Simulation summary

aluminium oxychloride (AlOCl), two-dimensional crystal
functional: MS2
ionization potential: 8.4 eV

Li2CoGeS4 in Pc, point defect P_S (site 1 of 4), 1 out of 16
functional: r2SCAN+rVV10
remark: doubtful: it includes the strain energy of another functional's geometry
substitution energy: 2.5 eV

(0001) trigonal Na3InCl6 surface, 6.2 Å slab
functional: r2SCAN+D4
computed band gap: 4.7 eV

NiGaAlO4 in Imma
functional: hybrid DFT (HSE06)
remark: not the ground state
computed widest gap near the Fermi level: 3.737 eV
computed gap between filled and empty levels: 3.737 eV
largest spin moment on one atom: 1.719 μB

thortveitite-type yttrium pyrosilicate, point defect Mo_Y, 1 out of 6
functional: PBEsol+DMFT
largest lasting moment of a d shell in the paramagnet: 2.832 μB
largest instantaneous moment of a d shell: 2.979 μB

Hf2Ti2VSe10 in C2/m, two-dimensional crystal, 1-layer
functional: HSEsol
net moment: 0.1 μB per atom

HfNb2V3N6 in P3m1
functional: HSEsol
density of states within about 0.4 eV of the Fermi level: 0.204 states/eV per atom

Ti2VC2 in C2/m, neutral C vacancy (next to 5 Ti and 1 V), 30-atom cell
functional: hybrid DFT (HSE06)
remark: doubtful: the average over energy may be far from the value at the Fermi level itself, and can even change the other way
density of states within about 0.4 eV of the Fermi level: 0.418 states/eV per atom

L21 Co2FeAl, point defect Sn_Al, 1 out of 8
functional: r2SCAN+rVV10
remark: doubtful
density of states within about 0.4 eV of the Fermi level: 0.307 states/eV per atom
spin polarisation near the Fermi level: 16.30 %

In2GeO in Fdd2
functional: DFT (r2SCAN)
remark: doubtful: the average over energy may be far from the value at the Fermi level itself, and can even change the other way
density of states within about 0.4 eV of the Fermi level: 0.124 states/eV per atom

(001) Rh6Zn5B surface in Immm, 18.4 Å slab
functional: vdW-DF2
work function: 5.0 eV

(100) Au6Ag2Zn3 surface in C2/m, 9.2 Å slab
functional: DFT (PBEsol)
surface energy: 1.2 J/m²

MgRhSi2 in Cmcm
functional: DFT (LDA)
remark: doubtful: it includes the strain energy of another functional's geometry
energy of formation: -0.6 eV per atom

BeHg2Te3 in P3m1
functional: hybrid DFT (HSE06)
computed gap between filled and empty levels: 0.488 eV

Al4NP3 in R3m, point defect Sb_P (site 3 of 3), 1 out of 12
functional: DFT (LDA)
remark: doubtful: it includes the strain energy of another functional's geometry
substitution energy: 2.0 eV

niobium monosulfide (NbS) in P-6m2, point defect Fe_Nb, 25% Fe-doped
functional: hybrid DFT (HSE06)
density of states within about 0.4 eV of the Fermi level: 0.350 states/eV per atom
spin polarisation near the Fermi level: -16.73 %
net spin moment of the cell: 3.145 μB
largest spin moment on one atom: 3.295 μB

(11-20) BaSrPdAl surface in R3m, 6.6 Å slab
functional: DFT (r2SCAN)
work function: 2.6 eV

Ba2Sr7 in P-3m1
functional: DFT (PBEsol)
volume: 53 Å³ per atom

(100) CuClI surface in P-1, 12.0 Å slab
functional: DFT (LDA)
density of states within about 0.2 eV of the Fermi level: 0.951 states/eV per atom

TiAu9 in C2/m, neutral point defect Ti_Au (site 2 of 5), 30 atoms/cell
functional: DFT (PBEsol)
density of states within about 0.4 eV of the Fermi level: 0.468 states/eV per atom

iron monoboride (FeB) in Cmcm, point defect Zn_Fe, 1 out of 12
functional: DFT (LDA)
density of states within about 0.4 eV of the Fermi level: 0.776 states/eV per atom
spin polarisation near the Fermi level: -35.66 %
net spin moment of the cell: 7.852 μB
largest spin moment on one atom: 0.934 μB

(10-10) Mg3RhPt2 surface in P-3m1, 7.6 Å slab
functional: DFT (LDA)
work function: 4.2 eV

BaMg2As2O8 in R-3, neutral Xe interstitial, 52-atom cell, from the pure elements
functional: DFT (PBEsol)
remark: doubtful: the cell isn't fully relaxed
defect formation energy: 5.3 eV

ordered Zr0.75Ti0.25SSe, two-dimensional crystal
functional: DFT (PBEsol)
remark: doubtful: the cell and its end members may not have kept one structure
energy of mixing from TiSSe and ZrSSe as such sheets: 17.02 meV/atom